DFT results

- amorphous In-Zn oxide (In:Zn = 2:1), O atom (bonded to 2 In and 2 Zn; to 3 In and 1 Zn without the defect; 3.22 Å from the defect) at interstitial H (charge -1; as a hydroxyl; nearest metals Zn at 2.5 Å, In at 2.6 Å, In at 2.6 Å, Zn at 2.7 Å and In at 2.9 Å): LAK on r2SCAN geometries (remark: such values missed their lab check; a learned potential made the glass; it may ionize in a larger cell; metals trap two of the electrons, and in HSE06 such forms are almost never as stable as charge +1; includes a lasting rearrangement of the glass) quadrupole coupling C_Q of ¹⁷O 2.29 MHz
- one F atom + pristine 1L-WSe2 (1H phase, no substrate): transition-state theory on RPBE-D3(0) on r2SCAN+rVV10 geometries (remark: not checked against measurements; the atom probably desorbs more easily than it passes; rough, by a factor of ten or more; no tunnelling) log10 of the rate of crossing the barrier through the sheet in s⁻¹ (from where it lands, 25 °C) -46.6, log10 of the rate of crossing the barrier through the sheet in s⁻¹ (from where it lands, 400 °C) -14.2
- lone vanadium adatom on suspended monolayer 1H-MoTe2 with a molybdenum monovacancy, at its adsorption site: r2SCAN+rVV10 (remark: this method missed its lab check) distance from the sheet's mid-plane 3.25 Å
- fluorinated In2O3(111) surface of the bixbyite phase at a F coverage of 3.4 nm⁻², ligand transfer F* + SiBr4 → Br* + SiFBr3, which hands Br to a top In atom (originally bonded to 3 O and 3 F), 1.78 nm² supercell: rev-vdW-DF2//r2SCAN+rVV10 (remark: not checked against measurements) reaction energy (from the separated reactants to the separated products) -1.02 eV, reaction energy (from the separated reactants to the adsorbed products, before desorption) -1.44 eV, desorption energy of the gaseous product 0.42 eV